Relaxed structures from a DFT study of these cases:
- an O dangling bond (backed by one Si) with added CH3 near the interface of SiO2 on Si(001) (model 2)
- an O dangling bond (backed by one Si) near the interface of SiO2 on Si(001) (model 2)

They can include metastable forms and reference structures, such as a clean host or a free molecule. Learned potentials proposed many of the starting structures, and made any amorphous part.

A periodic cell (CH8O84Si167), relaxed in r2SCAN:
260
Lattice="12.1738 0 0 0 12.1738 0 0.0833 -0.0539 29.9199" pbc="T T T"
H 0.009 8.2 0.074
Si 9.108 6.993 0.184
Si 7.01 10.731 0.583
Si 4.161 5.288 0.687
O 7.873 7.901 0.733
Si 0.92 0.397 0.837
O 8.707 5.551 0.817
H 3.54 1.254 1.086
Si 10.106 2.995 1.064
O 3.911 6.837 1.081
Si 11.203 7.765 1.09
Si 0.069 4.08 1.175
O 2.05 11.426 1.152
Si 4.921 1.775 1.265
Si 10.901 11.627 1.281
O 2.999 9.114 1.907
Si 7.326 8.835 1.983
Si 6.14 0.05 2.248
Si 8.769 4.604 2.163
Si 1.146 2.33 2.303
Si 4.75 3.782 2.391
Si 12.089 6.054 2.432
Si 3.559 7.668 2.439
Si 9.927 1.155 2.484
Si 11.007 9.646 2.486
Si 2.517 10.576 2.47
Si 6.773 4.294 3.511
Si 5.598 8.011 3.54
Si 7.938 0.669 3.645
Si 9.045 9.19 3.644
Si 4.35 11.502 3.644
Si 2.965 3.014 3.69
Si 1.808 6.677 3.703
Si 10.292 5.461 3.784
Si 0.644 10.229 3.844
Si 11.653 1.817 3.878
Si 6.146 6.125 4.903
Si 3.683 1.175 4.992
Si 7.322 2.496 4.984
Si 9.655 7.339 5.041
Si 4.943 9.722 5.042
Si 8.504 11.003 5.029
Si 10.975 3.666 5.148
Si 2.397 4.844 5.059
Si 0.055 12.115 5.139
Si 1.23 8.428 5.173
Si 4.302 5.479 6.313
Si 1.899 0.57 6.429
Si 5.501 1.843 6.352
Si 9.121 3.042 6.426
Si 7.872 6.702 6.408
Si 11.509 7.886 6.437
Si 3.106 9.093 6.418
Si 6.716 10.368 6.418
Si 10.344 11.546 6.415
Si 0.617 4.277 6.487
Si 6.104 0.023 7.744
Si 4.888 3.663 7.725
Si 9.744 1.202 7.768
Si 1.25 2.406 7.777
Si 8.507 4.875 7.773
Si 12.147 6.09 7.826
Si 3.688 7.269 7.754
Si 7.291 8.532 7.772
Si 10.943 9.728 7.786
Si 2.486 10.923 7.783
Si 7.927 0.59 9.12
Si 11.587 1.783 9.127
Si 3.07 3.041 9.121
Si 6.694 4.252 9.133
Si 1.838 6.713 9.129
Si 5.474 7.918 9.137
Si 9.115 9.121 9.133
Si 0.624 10.333 9.122
Si 4.298 11.577 9.125
Si 10.323 5.463 9.164
Si 3.668 1.206 10.498
Si 7.291 2.392 10.476
Si 10.946 3.601 10.475
Si 2.444 4.874 10.467
Si 6.104 6.101 10.484
Si 9.729 7.318 10.5
Si 1.228 8.535 10.513
Si 4.875 9.759 10.494
Si 8.53 10.948 10.497
Si 12.195 12.135 10.517
Si 9.118 2.961 11.824
Si 0.603 4.249 11.798
Si 4.277 5.483 11.823
Si 6.699 10.369 11.849
Si 1.859 0.567 11.881
Si 5.484 1.793 11.874
Si 7.913 6.73 11.862
Si 11.547 7.939 11.862
Si 3.047 9.187 11.87
Si 10.364 11.505 11.879
Si 1.247 2.44 13.149
Si 8.498 4.824 13.102
Si 12.123 6.069 13.139
Si 3.689 7.335 13.146
Si 9.711 1.135 13.221
Si 4.902 3.658 13.184
Si 7.349 8.6 13.228
Si 10.978 9.721 13.331
Si 6.033 12.127 13.27
Si 2.429 10.944 13.352
Si 1.803 6.735 14.384
Si 11.597 1.793 14.462
Si 3.08 3.038 14.508
Si 6.739 4.264 14.539
Si 10.269 5.424 14.473
Si 5.515 7.958 14.519
Si 7.868 0.517 14.607
Si 9.132 9.163 14.713
Si 0.597 10.345 14.771
Si 4.264 11.499 14.753
Si 2.537 4.979 15.701
Si 10.966 3.599 15.789
Si 6.348 6.2 15.825
Si 7.396 2.441 15.865
Si 9.398 7.109 15.876
Si 12.144 0.138 16.027
Si 3.662 1.278 15.965
Si 1.158 8.346 15.974
Si 4.85 9.568 16.122
Si 8.477 10.981 16.167
O 7.864 6.651 16.443
Si 0.603 4.485 16.963
Si 4.215 6.03 17.041
Si 11.484 7.289 17.125
Si 5.557 1.98 17.204
Si 9.348 2.602 17.2
Si 10.092 0.268 17.258
Si 1.791 0.904 17.348
Si 3.203 8.222 17.3
O 12.119 5.858 17.614
Si 6.731 9.956 17.555
O 5.297 3.325 18.083
H 2.16 11.955 18.247
O 6.014 0.843 18.264
Si 1.447 2.988 18.514
O 11.328 8.112 18.511
O 9.138 3.377 18.659
Si 4.252 4.392 18.706
O 2.992 8.535 18.906
O 2.873 3.598 19.048
Si 6.006 11.605 19.037
O 9.854 10.152 19.205
Si 7.268 8.377 19.345
O 8.817 7.813 19.38
Si 10.461 11.639 19.412
O 6.228 7.118 19.505
Si 10.214 8.626 19.539
O 4.513 11.38 19.641
O 0.456 2.878 19.794
O 12.036 11.649 19.853
O 4.866 4.919 20.106
Si 8.897 3.214 20.258
O 7.047 11.698 20.282
O 7.884 1.983 20.503
Si 2.926 8.327 20.513
H 7.084 9.188 20.57
O 9.634 0.073 20.671
Si 5.358 6.353 20.661
O 2.293 -0.01 20.831
O 1.419 7.938 20.949
Si 8.105 0.474 21.04
O 10.303 2.895 20.986
O 8.233 4.503 20.99
O 4.04 7.243 21
O 10.925 8.602 20.977
Si 3.64 11.264 20.993
Si 11.887 2.717 21.21
O 3.259 9.722 21.241
Si 0.712 12.059 21.184
Si 12.168 7.873 21.715
O 0.126 1.264 21.783
O 11.755 6.315 21.766
O 6.289 5.994 21.946
O 4.535 11.736 22.247
O 0.165 3.802 22.301
Si 7.309 4.774 22.31
O 0.574 10.916 22.291
H 7.921 0.366 22.489
O 6.546 3.392 22.714
Si 12.018 5.243 22.933
O 12.205 8.575 23.186
O 8.187 5.188 23.614
Si 12.136 10.154 23.56
O 1.138 5.754 23.742
Si 4.535 0.025 23.788
O 4.891 1.597 23.782
O 10.635 10.719 23.814
O 10.767 5.258 23.935
Si 6.056 2.665 24.079
O 3.068 11.885 24.407
Si 9.402 4.802 24.624
O 5.648 11.451 24.679
O 7.27 1.892 24.842
O 9.508 3.196 24.846
O 8.132 10.623 24.794
O 0.891 10.43 24.86
O 5.44 3.815 25.018
O 5.413 6.417 24.995
O 6.182 8.918 24.962
Si 9.652 11.085 25.051
O 9.583 0.532 25.248
O 3.106 5.117 25.252
Si 1.529 5.423 25.262
Si 6.648 10.408 25.377
Si 8.76 1.917 25.492
Si 2.276 10.983 25.487
Si 4.666 5.102 25.573
O 0.661 4.1 25.706
Si 5.94 7.642 25.907
O 2.512 2.335 26.018
O 9.236 5.583 26.04
O 3.231 9.766 25.962
O 1.208 6.725 26.171
O 10.234 10.173 26.256
H 3.89 0.864 26.452
H 4.457 2.518 26.593
Si 1.158 2.897 26.682
O 7.324 7.293 26.667
C 3.62 1.865 26.764
O 1.931 11.822 26.82
O 0.17 1.604 26.956
O 4.803 7.964 27.017
O 6.617 10.531 27.01
O 8.652 2.169 27.085
O 4.823 5.116 27.18
Si 8.312 6.151 27.244
Si 3.667 9.053 27.358
O 11.95 8.491 27.54
Si 1.046 7.447 27.61
Si 11.04 9.845 27.608
Si 0.726 0.249 27.706
H 3.404 1.835 27.835
O 7.418 4.927 27.806
O 11.9 11.182 27.927
O 2.363 8.33 27.991
O 1.418 3.616 28.099
O 5.783 2.96 28.212
Si 5.911 4.559 28.223
O 5.608 0.328 28.347
O 4.358 10.139 28.364
Si 5.819 10.881 28.407
O 9.321 0.093 28.491
O 9.177 6.767 28.474
Si 8.919 1.659 28.582
O 0.919 6.212 28.678
O 9.927 9.73 28.804
O 1.215 0.724 29.178
Si 6.009 1.682 29.164
Si 1.392 4.741 29.25
O 9.972 2.604 29.366
O 7.596 1.695 29.512
Si 9.367 11.065 29.619
O 5.567 5.196 29.661
O 2.936 4.772 29.774

A periodic cell (CH8O84Si167), relaxed in HSE06:
260
Lattice="12.1738 0 0 0 12.1738 0 0.0833 -0.0539 29.9199" pbc="T T T"
H 12.159 8.18 0.087
Si 9.088 6.984 0.205
Si 7.017 10.732 0.59
Si 4.152 5.288 0.696
O 7.859 7.899 0.749
Si 0.922 0.393 0.85
O 8.692 5.552 0.853
H 3.539 1.244 1.142
Si 10.094 2.996 1.083
O 3.921 6.832 1.106
Si 11.185 7.757 1.108
Si 0.054 4.081 1.194
O 2.052 11.431 1.176
Si 4.923 1.765 1.291
Si 10.907 11.622 1.302
O 2.998 9.111 1.924
Si 7.323 8.838 1.994
Si 8.768 4.601 2.19
Si 6.149 0.043 2.261
Si 1.142 2.332 2.307
Si 4.754 3.781 2.396
Si 9.929 1.151 2.496
Si 12.078 6.053 2.451
Si 3.559 7.668 2.454
Si 11.007 9.64 2.501
Si 2.519 10.573 2.484
Si 6.771 4.29 3.526
Si 5.598 8.015 3.551
Si 7.942 0.665 3.656
Si 2.965 3.012 3.689
Si 1.804 6.676 3.711
Si 9.043 9.19 3.653
Si 4.356 11.497 3.651
Si 10.29 5.459 3.803
Si 11.655 1.818 3.883
Si 0.645 10.224 3.853
Si 6.147 6.126 4.907
Si 3.686 1.174 4.989
Si 7.322 2.493 4.991
Si 9.653 7.341 5.048
Si 8.505 11.001 5.037
Si 2.397 4.841 5.059
Si 4.945 9.722 5.051
Si 0.055 12.113 5.14
Si 10.977 3.663 5.156
Si 1.231 8.426 5.181
Si 4.302 5.478 6.31
Si 1.901 0.57 6.425
Si 5.5 1.841 6.351
Si 9.122 3.039 6.428
Si 7.871 6.702 6.411
Si 11.508 7.885 6.439
Si 3.107 9.091 6.419
Si 6.717 10.368 6.421
Si 10.346 11.544 6.416
Si 0.62 4.276 6.487
Si 6.104 0.022 7.741
Si 4.889 3.662 7.719
Si 3.689 7.267 7.75
Si 9.746 1.199 7.764
Si 1.253 2.403 7.772
Si 8.508 4.873 7.769
Si 12.148 6.089 7.822
Si 7.291 8.531 7.77
Si 10.944 9.727 7.784
Si 2.486 10.923 7.778
Si 7.928 0.588 9.111
Si 11.59 1.781 9.117
Si 3.072 3.04 9.113
Si 6.694 4.25 9.125
Si 1.84 6.713 9.121
Si 5.474 7.917 9.129
Si 9.116 9.12 9.126
Si 0.626 10.333 9.114
Si 4.298 11.577 9.117
Si 10.324 5.462 9.157
Si 3.67 1.205 10.487
Si 7.292 2.39 10.462
Si 10.948 3.598 10.46
Si 2.447 4.873 10.453
Si 6.106 6.1 10.471
Si 9.73 7.317 10.489
Si 1.23 8.534 10.501
Si 4.875 9.759 10.481
Si 8.531 10.948 10.485
Si 12.197 12.134 10.505
Si 9.121 2.957 11.805
Si 0.604 4.249 11.779
Si 4.279 5.482 11.807
Si 7.914 6.729 11.847
Si 11.549 7.939 11.847
Si 6.698 10.371 11.831
Si 1.861 0.566 11.865
Si 5.487 1.791 11.859
Si 3.049 9.188 11.854
Si 10.367 11.503 11.863
Si 1.248 2.44 13.126
Si 8.501 4.818 13.078
Si 12.124 6.067 13.116
Si 3.692 7.336 13.125
Si 9.712 1.132 13.2
Si 4.906 3.657 13.162
Si 7.35 8.603 13.204
Si 10.981 9.722 13.312
Si 2.431 10.944 13.333
Si 6.033 12.125 13.252
Si 11.598 1.792 14.435
Si 10.272 5.416 14.444
Si 1.804 6.737 14.355
Si 3.081 3.038 14.478
Si 6.744 4.259 14.514
Si 5.518 7.962 14.494
Si 7.871 0.512 14.583
Si 9.131 9.166 14.685
Si 4.264 11.497 14.733
Si 0.602 10.346 14.75
Si 2.542 4.982 15.665
Si 7.398 2.433 15.838
Si 10.968 3.593 15.763
Si 6.357 6.202 15.786
Si 9.399 7.107 15.834
Si 3.66 1.282 15.935
Si 1.16 8.344 15.946
Si 12.15 0.143 15.998
Si 4.852 9.566 16.1
Si 8.479 10.979 16.14
O 7.87 6.651 16.402
Si 0.607 4.488 16.924
Si 4.225 6.034 16.993
Si 11.482 7.286 17.084
Si 10.098 0.266 17.22
Si 5.554 1.982 17.172
Si 9.348 2.595 17.171
Si 1.79 0.924 17.32
Si 3.204 8.213 17.268
Si 6.73 9.968 17.531
O 12.113 5.856 17.562
O 5.306 3.34 18.029
O 5.986 0.851 18.244
H 2.161 11.983 18.227
Si 1.459 3.012 18.485
O 11.321 8.094 18.474
O 9.128 3.358 18.632
Si 4.268 4.406 18.661
O 2.985 8.495 18.877
O 2.891 3.616 18.998
Si 6.001 11.615 19.015
O 9.894 10.152 19.163
Si 7.273 8.398 19.328
O 8.818 7.833 19.362
Si 10.479 11.643 19.375
O 6.235 7.144 19.497
Si 10.226 8.623 19.508
O 4.52 11.376 19.636
O 0.49 2.928 19.78
O 12.048 11.677 19.825
O 4.883 4.932 20.058
Si 8.909 3.209 20.234
O 7.052 11.708 20.248
O 7.903 1.981 20.504
Si 2.925 8.305 20.485
H 7.095 9.219 20.546
O 9.64 0.065 20.627
Si 5.369 6.355 20.637
O 2.3 -0.021 20.818
O 10.327 2.9 20.936
O 1.424 7.913 20.935
O 10.94 8.593 20.942
Si 8.118 0.466 21.013
O 8.249 4.493 20.977
O 4.045 7.233 20.981
Si 3.64 11.247 20.979
Si 11.907 2.744 21.182
O 3.251 9.706 21.198
Si 0.718 12.077 21.16
O 0.156 1.294 21.746
Si 12.173 7.875 21.7
O 11.745 6.326 21.785
O 6.3 5.981 21.916
O 4.523 11.694 22.247
O 0.151 3.819 22.294
Si 7.321 4.767 22.291
O 0.548 10.951 22.275
H 7.943 0.333 22.46
O 6.554 3.391 22.701
Si 12.007 5.25 22.944
O 12.211 8.601 23.155
Si 12.138 10.173 23.544
O 8.194 5.18 23.597
O 4.918 1.571 23.745
Si 4.551 0.004 23.779
O 1.125 5.752 23.757
O 10.639 10.723 23.826
O 10.762 5.255 23.951
Si 6.054 2.662 24.058
O 3.094 11.886 24.425
Si 9.392 4.805 24.63
O 5.667 11.432 24.662
O 7.266 1.913 24.844
O 0.91 10.44 24.829
O 8.143 10.605 24.816
O 9.499 3.204 24.869
O 5.397 3.802 24.978
O 5.423 6.405 24.997
O 6.193 8.905 24.978
Si 9.656 11.088 25.059
O 9.567 0.535 25.242
O 3.097 5.145 25.256
Si 1.52 5.43 25.275
Si 6.655 10.396 25.384
Si 8.752 1.92 25.5
Si 2.28 10.986 25.487
Si 4.659 5.095 25.56
O 0.663 4.106 25.728
Si 5.934 7.629 25.915
O 2.513 2.361 26.048
O 9.207 5.589 26.04
O 3.219 9.767 25.979
O 1.19 6.726 26.185
O 10.249 10.192 26.268
H 3.863 0.871 26.466
H 4.457 2.512 26.607
Si 1.155 2.909 26.708
O 7.304 7.282 26.697
C 3.609 1.874 26.779
O 1.917 11.825 26.812
O 0.178 1.611 26.981
O 4.782 7.948 27.004
O 6.605 10.536 27.014
O 8.646 2.151 27.095
O 4.827 5.088 27.163
Si 8.295 6.141 27.26
Si 3.661 9.043 27.363
Si 1.037 7.45 27.622
O 11.951 8.502 27.555
Si 11.044 9.856 27.622
Si 0.731 0.251 27.718
O 7.406 4.912 27.815
H 3.402 1.845 27.85
O 11.906 11.187 27.947
O 2.359 8.322 27.998
O 1.399 3.628 28.125
O 5.769 2.947 28.237
Si 5.898 4.544 28.225
O 5.58 0.312 28.37
O 4.367 10.109 28.375
Si 5.815 10.871 28.416
O 9.336 0.102 28.522
O 9.156 6.747 28.497
Si 8.907 1.657 28.597
O 0.907 6.22 28.693
O 9.931 9.739 28.814
O 1.224 0.712 29.192
Si 5.991 1.664 29.179
Si 1.373 4.753 29.272
O 9.937 2.619 29.388
O 7.577 1.668 29.515
O 5.539 5.194 29.65
Si 9.376 11.067 29.637
O 2.909 4.786 29.809
